Computed values

According to AM05, orthorhombic lead germanide (PbGe9) (space group Imm2) has a D(E) averaged from about 0.2 eV below to about 0.2 eV above E_F of 0.081 states/eV per atom.
At the PET-OMat-S+D3(BJ) (machine-learned potential) level, rhombohedral BaTiO3 (space group R3m) (+2.4% biaxial strain in the (0001) plane, other dimensions held) shows a softest optical mode frequency at q = 0 (negative if unstable) of 139.9 cm-1.